compound & space group & system & method & remark & formation energy E$_f$ [eV] \\
\hline
MnPd$_{14}$Ga & P4/mmm, No. 123 & neutral vacancy on the Pd sublattice (site 4 of 5), 32-atom host supercell, chemical potentials taken from the elemental phases & SevenNet-l3i5 (machine-learned potential) & - & 0.98 \\
HgZn$_2$STe$_2$ & P3m1, No. 156 & neutral vacancy on the Hg sublattice, 24-atom host supercell, chemical potentials taken from the elemental phases & DFT-LDA & doubtful & 0.44 \\
Ga$_8$N$_7$P & Cm, No. 8 & neutral vacancy on the N sublattice (site 4 of 5), 32-atom host supercell, chemical potentials taken from the elemental phases & DFT (PBEsol) & - & 2.75 \\
MgSn3 & I4/mmm & neutral Sn vacancy (site 2 of 2), 32-atom cell, Mg-rich & DFT (r2SCAN) & - & 0.14 \\
RuNiAl$_{12}$ & Amm2, No. 38 & neutral vacancy on the Al sublattice (next to 10 Al and 1 Ni), 42-atom host supercell, chemical potentials taken from the elemental phases & r2SCAN+SOC & doubtful: it includes the strain energy of another functional's geometry & -0.21 \\
AgAuSn & F$\bar{4}$3m, No. 216 & neutral vacancy on the Au sublattice, 24-atom host supercell, chemical potentials taken from the elemental phases & DFT (PBEsol) & - & 0.88 \\
Ti$_4$WIn$_3$ & P4/mmm, No. 123 & neutral W-on-Ti antisite (12-fold site), 32-atom host supercell, chemical potentials taken from the elemental phases & DFT (PBEsol) & - & 2.14 \\
Ta3MoSi2C6 & P3m1 & neutral C vacancy (site 2 of 6), 48-atom cell, from the pure elements & hybrid DFT (HSE06) & doubtful: it includes the strain energy of another functional's geometry & 0.98 \\
TaPd & P4/mmm, No. 123 & neutral vacancy on the Ta sublattice, Ta-rich limit, 32-atom supercell & hybrid DFT (HSE06) & doubtful: it includes the strain energy of another functional's geometry & 2.26 \\
Sr$_2$Pt$_4$Zn$_3$In & P$\bar{4}$m2, No. 115 & neutral Sr-on-Pt antisite (site 1 of 3), 30-atom host supercell, chemical potentials taken from the elemental phases & r2SCAN+SOC & doubtful: it includes the strain energy of another functional's geometry & 2.28 \\
Pb$_3$Sn$_2$S$_5$ & Immm, No. 71 & neutral vacancy on the Pb sublattice (site 2 of 2), 30-atom host supercell, chemical potentials taken from the elemental phases & DFT-LDA & doubtful: it includes the strain energy of another functional's geometry & 1.75 \\
Ti$_3$S$_4$Se$_2$ & P3m1, No. 156 & neutral vacancy on the S sublattice (site 4 of 4), 36-atom host supercell, chemical potentials taken from the elemental phases & DFT (r2SCAN) & doubtful: it includes the strain energy of another functional's geometry & 2.88 \\
TaNbN2 & P-3m1 & neutral N vacancy, 36-atom cell, from the pure elements & DFT (PBEsol) & - & 4.00 \\
Ag$_5$Cu$_2$ & I4/mmm, No. 139 & neutral Ag interstitial, Ag-rich limit, 35-atom supercell & TM & doubtful: it includes the strain energy of another functional's geometry & 2.16 \\
Ba$_5$Bi$_3$O & Fmmm, No. 69 & neutral vacancy on the Ba sublattice (12-fold site), 36-atom host supercell, chemical potentials taken from the elemental phases & vdW-DF2 & doubtful: it includes the strain energy of another functional's geometry & 2.51 \\
Ti$_3$Pd$_4$ & R$\bar{3}$, No. 148 & neutral vacancy on the Ti sublattice, Pd-rich limit, 28-atom supercell & DFT (r2SCAN) & - & 0.23 \\